Simulation summary

formula & symmetry & case & method & remark & result \\
\hline
LiNbO3-type LiTaO₃ & - & La_Ta, at the chemical-potential limit giving the lowest formation energy, Δμ(La) = -8.2 eV, Δμ(Ta) = -8.51 eV (elemental references) & r2SCAN with HSE06 band edges & not converged with the cell's size; an unsure finite-size correction; not checked against measurements & formation energy with Fermi level at valence band top (charge +4) 0.23 eV \\
α-quartz SiO2(0001) with 9.7 geminal silanols per nm² & - & ordered monolayer of the aminosilane C15H35NOSi (O-H* + R-SiMe2(NMe2) → O-SiMe2R* + HNMe2, R = 11-hydroxyundecyl), 3.25 molecules per nm², 2 per cell & optB88-vdW on rev-vdW-DF2 geometries & not checked against measurements & reaction energy per molecule (from the uncoated surface and the gas, negative if favourable) -1.56 eV \\
C & Fd-3m & interstitial Ni & r2SCAN with HSE06 band edges & a lower state may be missing; a further charge may be stable & highest stable charge 1 e; lowest stable charge 0.00 e \\
Pca2₁ HfO₂ with an uncompensated oxygen-vacancy concentration of 1.56% of the O sublattice & - & Hf₃₂O₆₃ cell, single-domain (001) film at 0% equibiaxial strain, index 1 for the long axis and 3 for the direction of polarization with respect to fluorite & r²SCAN & not checked against measurements & piezoelectric constant d33,f of a clamped film (along its normal) -3.49 pm/V \\